DFT results

Formula; Space group; System; expt.; Method; Computed bandgap energy [eV]
SiO₂; P1, #1; -; SiO2 (amorphous, fused silica): band gap 9.0 eV (298 K); B3LYP; 7.70
WRu₃O₈; P2/m, #10; +4.5% (001) biaxial strain; -; DFT-PBEsol; 0.00
Sc₂Te₃; -; two-dimensional crystal, uniaxially strained by -2% along a shortest lattice vector; -; DFT-HSE06; 1.14
cubic Na₃SbS₄; -; [001], [110] shear strain component = +6.75%; -; HSE06@PBE; 2.93